Simulation summary

* clean monoclinic ZrO2(-111) slab, C atom (bonded to 2 F and 2 C; one of 4 alike) of intact adsorbed octafluorocyclobutane, adsorbed at a surface density of 0.75 × 10¹⁴ per cm²: r²SCAN ΔSCF on r²SCAN+rVV10 geometries (remark: its lab check passed, but had no case like this) core-level C 1s binding energy (from the vacuum level of the adsorbate-free surface, calibrated to one measured line) 296.70 eV
* Ru(0001), with a quarter layer of O in hcp hollows (2×2), C atom (bonded to 3 H and N; C-N 1.46 Å) of intact adsorbed SiH2(NMe2)2, coverage 0.99 per nm²: RPBE ΔSCF on r²SCAN+rVV10 geometries (remark: its lab check passed, but had no case like this; at best metastable, as a reacted form is lower; a bond of the surface opens) core-level C 1s binding energy (from the Fermi level, calibrated to one measured line) 285.08 eV
* Mo(110), with half a layer of O in threefold hollows (2×1), C atom (in C12H10Co2O6; bonded to 3 C and Co) of reacted dicobalt hexacarbonyl tert-butylacetylene (rearranged), coverage 0.55 per nm²: RPBE ΔSCF on r²SCAN+rVV10 geometries (remark: its lab check passed, but had no case like this; other products may be lower) core-level C 1s binding energy (from the Fermi level, calibrated to one measured line) 284.50 eV
* amorphous Ta2O5 with 4.7 OH per nm², C atom (in C4H10Al; bonded to 3 H and C; C-C 1.54 Å) of the adsorbed product of the step O-H* + AlEt3 → O-AlEt2* + C2H6, coverage 0.79 per nm²: PBEsol ΔSCF on r²SCAN+rVV10 geometries (remark: its lab check passed, but had no case like this; one small patch, and a learned potential made the glass; the surface is metastable, as it has a lower form; the product may have lower forms) core-level C 1s binding energy (from the vacuum level of the adsorbate-free surface, calibrated to one measured line) 288.71 eV